Computed values

Q: What does r2SCAN give for Sc3Ni2Al4 (P-6)?
A: The average Bader charge of Sc is 1.47 e, the average Bader charge of Ni is -2.48 e and the average Bader charge of Al is 0.13 e.